Calculated properties

Si in P41212, No. 92, spin polarisation off by r2SCAN → bulk elastic modulus 93 GPa [measured: Si (diamond, Fd-3m): bulk modulus = 98.8 GPa]